r²SCAN run on rhodium metal [Fm-3m], vacancy-mediated migration of Sc, replacing rhodium, with a rhodium-site vacancy as its partner finished: Bader charge of Sc (in the lowest state) = 1.59 e, magnetic moment of Sc (in the lowest state) = 0 μB, relaxation volume (in the lowest state) = -0.5 Å³, shortest Sc-Rh distance (in the lowest state) = 2.65 Å
r²SCAN run on TiN [Fm-3m], Sc migration by the vacancy mechanism, on Ti's site, paired with a vacancy of Ti finished: Bader charge of Sc (at the transition state) = 1.80 e, magnetic moment of Sc (at the transition state) = 0 μB, relaxation volume (at the transition state) = 4.8 Å³, shortest Sc-N distance (at the transition state) = 1.92 Å
r²SCAN run on monoclinic HfO2 [P21/c], Sc on Hf's site next to interstitial Cu, charge +2, atom: Sc with 7 O at 2.04 to 2.30 Å and 1 Cu at 2.55 Å, part of the defect finished: Bader charge of Sc (ground state) = 2.08 e
r²SCAN run on WC [P-6m2], Sc migration by the vacancy mechanism, on W's site, paired with a vacancy of W finished: Bader charge of Sc (at the transition state) = 1.64 e, magnetic moment of Sc (at the transition state) = 0 μB, relaxation volume (at the transition state) = 3.8 Å³, shortest Sc-C distance (at the transition state) = 2.22 Å, shortest Sc-W distance (at the transition state) = 2.83 Å
r²SCAN run on 4H-SiC [P63mc], Sc on Si's site next to interstitial O, 4H polytype, charge -3, on the Si site with 4 C at 1.88 to 1.89 Å, atom: Sc with 1 O at 1.98 Å and 4 C at 2.15 to 2.23 Å, part of the defect finished: Bader charge of Sc (ground state) = 1.75 e
r²SCAN run on Ru2Al3 [I4/mmm], vacancy-mediated migration of Sc, replacing aluminum, with an aluminum-site vacancy as its partner finished: Bader charge of Sc (at the transition state) = 1.41 e, magnetic moment of Sc (at the transition state) = 0 μB, relaxation volume (at the transition state) = 0.7 Å³, shortest Sc-Ru distance (at the transition state) = 2.56 Å, shortest Sc-Al distance (at the transition state) = 2.69 Å